First-principles data

Within DD-r²SCANH, Pd substituting for W (site 1 of 2) in monoclinic WO3 (P21/c) (1 in 8) (remark: doubtful) is found to have a calculated widest band gap in the vicinity of the Fermi level of 1.161 eV and a net spin magnetic moment per cell of 2 μ_B. Experiment gives undoped WO3 (P21/c) a band gap of 2.75 eV.

Bi substituting for Ge (site 2 of 3) in Ge2Si (C2221) (1 in 32) was studied in optB88-vdW (remark: doubtful: it includes the strain energy of another functional's geometry), where its substitutional energy equals 1.11 eV.

P substituting for Sb (P_Sb) (site 3 of 3) in ordered InAs₀.₅Sb₀.₅ (Pm) (1 in every 6 substituted) was studied in SevenNet-0 (machine-learned potential), where its substitutional energy equals -0.13 eV.

Within WC, the (100) surface of BaPdP (I41md) (10.9 Å film) is found to have a density of states within about 0.2 eV of the Fermi energy of 0.639 states/eV per atom.

Within HSE06 hybrid DFT, a (100)-oriented surface of NbNaK₂Se₄ (I-42m) (8.0 Å slab) (remark: doubtful: the cells may differ in a second way, such as a distortion that only some of them made, so their differences needn't come from the stated change) is found to have a calculated direct band gap of 2.627 eV.

Ca substituting for Ba (Ca_Ba) in CuBaAs (P2₁3) (1 in every 16 substituted) was studied in r²SCAN+rVV10, where its substitutional energy equals 0.38 eV.

La2YIn3Se6 (C2/m) was studied in HSE06 hybrid DFT, where its crystal density equals 5.321 g/cm³, its avg. NN distance r_NN equals 3.009 Å, its lattice parameter along the a axis equals 7.450 Å, its lattice constant b equals 12.89 Å, its c equals 8.089 Å and its conventional-cell β equals 107.9 degrees.

Sc₃LuGe₄ (Cm) was studied in r2SCAN meta-GGA, where its density of states within about 0.4 eV of the Fermi energy equals 0.458 states/eV per atom, its polycrystalline shear modulus in the Voigt-Reuss-Hill approximation equals 62.91 GPa, its E_Hill equals 154.7 GPa, its energy of mixing ΔE_mix (reference states: ScGe and LuGe, both in space group Cmcm) equals 6.988 meV atom⁻¹, its Poisson's ratio (Hill) equals 0.230 and its isotropic aggregate V_P equals 5.305 km s⁻¹.

Within DFT-LDA, a sheet of AlSCl (P3m1) (3 layers thick) is found to have a cleavage energy of 0.28 J/m².

Pd substituting for Cu (Pd_Cu) in ZnCu₂GeTe₄ (I-42m) (25% Pd doping) was studied in HSE06 hybrid DFT, where its calculated energy gap between occupied and unoccupied states equals 0.000 eV.

Within HSE06+D3(BJ), Cl substituting for S (Cl_S) (site 5 of 6) in MoW₂S₆ (P1) (1 in every 24 substituted) is found to have a calculated energy gap between occupied and unoccupied states of 0.855 eV, a net spin magnetic moment per cell of 1 μ_B and a largest local spin magnetic moment μ_spin of 0.531 μ_B.

ScBiSb2S3Te3 (Pm) was studied in rev-vdW-DF2, where its volume equals 28.6 Å^3/atom.